{"formula": "MoSeTe", "sg": "#164", "case": "two-dimensional (2D) nanosheet, 4 monolayers", "xc": "r²SCAN+D3(BJ)", "mean distance to the nearest neighbour [Å]": 2.598, "height between the outermost atoms [Å]": 24.04, "mean spacing of the layers [Å]": 6.886}
{"formula": "(010)-oriented TiVO₄ surface", "sg": "#65", "case": "slab thickness = 9.8 Å", "xc": "AM05", "work function [eV]": 5.05}
{"formula": "LiH", "sg": "Fm-3m", "case": "(001) surface, 16.1 Å film", "xc": "PBEsol+D3(BJ)", "ionization energy [eV]": 3.87}
{"formula": "HfZrO4", "sg": "Pc", "case": "(010) surface, 10.1 Å film", "xc": "GGA-PBEsol", "mean distance to the nearest neighbour [Å]": 2.053, "distance between the film's outermost nuclei [Å]": 9.268, "shortest distance between two atoms [Å]": 1.955}
{"formula": "IrPtCoAl₃", "sg": "#99", "xc": "GGA-PBE", "remark": "doubtful: it includes the strain energy of another functional's geometry", "energy of formation [eV/atom]": -0.76}
{"formula": "TaMoS₂Se₂", "sg": "#187", "case": "Cl-for-S substitution (ClS), -3% biaxial strain in the (0001) plane (indexed on the ordered cell), 1 in 8", "xc": "PET-OMat-S (machine-learned potential)", "remark": "doubtful: it includes the strain energy of another functional's geometry", "substitution energy [eV]": 0.57}
{"formula": "(0001)-oriented CoNi₂ surface", "sg": "#164", "case": "slab thickness = 18.0 Å", "xc": "MEAM (force field)", "surface energy [J/m2]": 1.58}
{"formula": "Pt2SSeTe2", "sg": "P3m1", "xc": "GGA-PBEsol", "elastic constant C33 [GPa]": 69.45, "elastic constant C44 [GPa]": 43.18}
{"formula": "In₂AlNP₂", "sg": "#156", "case": "neutral Al vacancy defect (VAl), simulation box of 24 atoms", "xc": "HSE", "remark": "doubtful", "net spin moment of the cell [μB]": 0.500, "largest spin moment on one atom [μB]": 0.057}
{"formula": "(100)-oriented In surface", "sg": "#139", "case": "slab thickness = 8.4 Å", "xc": "WC", "remark": "doubtful: it includes the strain energy of another functional's geometry", "surface energy [J/m2]": 0.46, "experiment": "In (I4/mmm): mean surface energy 0.63 J/m² (generally measured just below melting point)"}
{"formula": "Hf₄TiSnS₁₂", "sg": "#2", "case": "two-dimensional (2D) nanosheet, 1-layer", "xc": "r²SCAN+D3(BJ)", "calculated smallest direct gap [eV]": 0.860}
{"formula": "GaAl₄P₅", "sg": "#82", "xc": "PBEsol+D3(BJ)", "hole mass (harmonic mean over directions) [m_e]": 0.312}
{"formula": "(100)-oriented W₂Mo surface", "sg": "#12", "case": "slab thickness = 4.8 Å", "xc": "GGA-PBE", "surface energy [J/m2]": 3.81}
{"formula": "(100)-oriented TaVO₅ surface", "sg": "#31", "case": "slab thickness = 5.6 Å", "xc": "GGA-PBE", "mean distance to the nearest neighbour [Å]": 1.763, "distance between the film's outermost nuclei [Å]": 4.949, "shortest distance between two atoms [Å]": 1.604}
{"formula": "CuTaS₃", "sg": "#62", "xc": "GGA-PBEsol", "energy of formation [eV/atom]": -0.82}
{"formula": "B2 MgAg", "sg": "Pm-3m", "case": "(110) surface, 11.6 Å film", "xc": "GGA-PBEsol", "mean distance to the nearest neighbour [Å]": 2.813, "distance between the film's outermost nuclei [Å]": 9.450, "shortest distance between two atoms [Å]": 2.770}